We ran r2SCAN+rVV10 on CoSi(100) (P213) on a BiF3(100) (Pnma) substrate, coincidence cell 2 (remark: this method failed a lab check: work of separation) and found that its ideal work of separation is 0.798 J/m^2.
We ran DFT (r2SCAN) on AlGeTi6 (P-6m2) and found that its cell volume per atom is 16.2 Å³/atom.
We ran DFT (r2SCAN) on a Ba contact on Si(001) and found that its interfacial energy σ is -0.458 J/m^2.
When Cr3C(001) (Pnma) on a MoTe2(001) (P21/m) substrate is calculated with r2SCAN+rVV10, the ideal work of separation is 1.97 J/m^2, the minimum distance across the interface d_min is 2.53 Å and the contact potential difference Φ(film) − Φ(substrate) is -0.270 eV.
We ran r2SCAN+rVV10 with HSE06 band edges on NdScO3(100) (Pnma) on AlInP2(112) (P-4m2) [zincblende (110)] (remark: 4f levels left out) and found that its valence band offset (film relative to the substrate) is -2.47 eV and its conduction band offset (film relative to the substrate) is 1.47 eV.
We ran DFT (r2SCAN) on Nb2GaC MAX phase (P63/mmc) and found that its net magnetization is 0.00 μB/atom.
When the single-layer PdSe2/Cu(100) interface is calculated with r2SCAN+rVV10 (remark: the sheet didn't stay whole), the W_ad (unrelaxed) is 1.98 J/m^2, the vertical separation d_z at the interface is 1.87 Å, the contact work function is 4.59 eV and the vacuum level (VL) shift due to the added sheet is 0.529 eV.
When In(101) bonded to tetragonal zirconia-type ZrO2(001) is calculated with r2SCAN+rVV10 (remark: this method failed a lab check: a work of adhesion's change between two substrates), the ideal work of separation is 0.500 J/m^2, the work of adhesion (lesser of the work of separation and twice the metal surface energy) is 0.497 J/m^2 and the equilibrium wetting angle θ_eq is 92.1 degrees.
We ran r2SCAN+rVV10 with HSE06 band edges on BaZrN2(001) (P4/nmm) on TiO2(100) (P42/mnm) and found that its valence band offset (film relative to the substrate) is 2.70 eV and its conduction band offset (film relative to the substrate) is 1.31 eV.
We ran r2SCAN+rVV10 with HSE06 band edges on Ta2Se(001) (P4/nmm)/SnSe2(0001) (P-3m1) (remark: this method failed a lab check: a barrier's change between two metals on one substrate) and found that its Schottky barrier to the conduction band is 0.181 eV and its Schottky barrier to the valence band is 1.09 eV.
We ran r2SCAN+rVV10 with HSE06 band edges on Sc2C(0001) (P-3m1)/AlSb(111)B (F-43m) (remark: this method failed a lab check: a barrier's change between two metals on one substrate) and found that its Schottky barrier to the conduction band is 1.19 eV and its Schottky barrier to the valence band is 0.360 eV.
When Fm-3m Ag(111) on Pnma Sr2Sn(001), fit 4 is calculated with r2SCAN+rVV10 with HSE06 band edges (remark: this method failed a lab check: a barrier's change between two metals on one substrate), the Schottky barrier to the conduction band is 0.363 eV and the Schottky barrier to the valence band is 0.165 eV.
When Ga2AsP(100) (P-4m2) [zincblende (110)] on a SrN6(001) (Fddd) substrate is calculated with r2SCAN+rVV10, the ideal work of separation is 0.601 J/m^2, the minimum distance across the interface d_min is 2.06 Å and the potential step due to the interface dipole is 0.358 eV.
When HfIr3(111) (Pm-3m) on a CoPt(101) (P4/mmm) substrate is calculated with r2SCAN+rVV10, the ideal work of separation is 4.89 J/m^2, the minimum distance across the interface d_min is 2.61 Å and the contact potential difference Φ(film) − Φ(substrate) is -0.115 eV.
When W on Ga2AsSb(110) is calculated with r2SCAN with HSE06 band edges (remark: this method failed a lab check: a barrier's change between two contacts on one III–V crystal; this method failed a lab check: a barrier's change between two nitrides or other such compounds on Si or Ge), the Schottky barrier to the conduction band is 0.242 eV and the Schottky barrier to the valence band is 0.169 eV.
When ScB12(111) (Fm-3m)/SnS(100) (Pnma) is calculated with r2SCAN+rVV10 with HSE06 band edges (remark: this method failed a lab check: a barrier's change between two metals on one substrate), the Schottky barrier to the conduction band is 0.199 eV and the Schottky barrier to the valence band is 1.03 eV.
When I41/amd Sn(100) on Fm-3m CaO(100) is calculated with r2SCAN+rVV10 (remark: this method failed a lab check: work of separation), the ideal work of separation is 0.607 J/m^2.
When Ru(0001) bonded to ZnGa2O4(001) is calculated with r2SCAN+rVV10, the film–substrate separation is 1.84 Å.
We ran r2SCAN+rVV10 on LuN(100) (Fm-3m) on a Si(111) (Fd-3m) substrate, coincidence cell 2 and found that its minimum distance across the interface d_min is 1.81 Å.
We ran r2SCAN+rVV10 on InAs(111)A (F-43m) on a Sb2Te3(0001) (R-3m) substrate and found that its ideal work of separation is 0.403 J/m^2, its minimum distance across the interface d_min is 3.18 Å and its potential step due to the interface dipole is 0.111 eV.
When Au(111) bonded to Bi2O3(−101) is calculated with r2SCAN+rVV10 with HSE06 band edges, the Schottky barrier to the conduction band is 2.16 eV.
When Imm2 Cu2SnTe3(010) on P21/m Pt6Si5(001) is calculated with r2SCAN+rVV10, the ideal work of separation is 1.38 J/m^2, the minimum distance across the interface d_min is 2.42 Å and the contact potential difference Φ(film) − Φ(substrate) is -0.700 eV.
When NiS(02-21) (R3m) on an InSb(110) (F-43m) substrate is calculated with r2SCAN+rVV10, the minimum distance across the interface d_min is 2.52 Å and the potential step due to the interface dipole is 0.967 eV.
We ran r2SCAN+rVV10 on CuPd(110) bonded to Sc2Si2O7(111) and found that its film–substrate separation is 2.03 Å.